Simulation summary

the gas-phase protolysis Ir(acac)(cod) + HCOOH → Ir(HCOO)(cod) + Hacac (Hacac: acetylacetone (enol), acac: acetylacetonate, cod: 1,5-cyclooctadiene) was studied in ωB97X-D3(BJ), where its entropy of reaction at 298 K and 1 bar equals 18.1 J/(mol K) and its zero-point energy correction to the reaction enthalpy equals -0.9 kJ mol⁻¹.